Simulation summary

| Compound | Symmetry | Theory | Field gradient Vzz (Ir) [×10²¹ V/m²] | Field gradient's asymmetry (Ir) |
|---|---|---|---|---|
| Ca6IrAu | P-31c | r2SCAN | 3.03 | 0.00 |